First-principles data

Calculations on tetragonal Sn₅Ge₃O₈ (space group #99) (-0.75% biaxial strain in the (001) plane) with r2SCAN+rVV10 yield a lattice parameter a of 3.685 Å, a c-axis length of 18.50 Å, a density of 6.208 g/cm³, a mean nearest-neighbour distance of 2.136 Å, a shortest Sn nearest-neighbour distance of 2.190 Å and a maximum first-shell Sn–neighbour separation r_max of 2.197 Å.